the aqueous reaction H3PO4 + Zr(OH)3(NHZr(OH)3) → Zr(OH)3(OP(O)(OH)2) + Zr(OH)3(NH2) (undissociated molecules at 1 mol/L in pure water, no explicit solvent) was studied in LC-ωPBE-D3(BJ)/SMD//B3LYP-D4 (remark: checked against only a few measurements), where its reaction free energy at 25 °C equals -101.1 kJ/mol.